Simulation summary

compound	case	method	remark	E_B of occupied level 1 (numbered from the HOMO, degenerate levels grouped) [eV]	E_B of occupied level 2 (numbered from the HOMO, degenerate levels grouped) [eV]	E_B of occupied level 3 (numbered from the HOMO, degenerate levels grouped) [eV]	E_B of occupied level 4 (numbered from the HOMO, degenerate levels grouped) [eV]	E_B of occupied level 5 (numbered from the HOMO, degenerate levels grouped) [eV]	E_B of occupied level 6 (numbered from the HOMO, degenerate levels grouped) [eV]
gaseous MoBr4	name: molybdenum tetrabromide	G0W0@ωB97X-D3(BJ)//ωB97X-D3(BJ)	not checked against measurements	8.8	10.7	11.0	11.8	12.1	12.8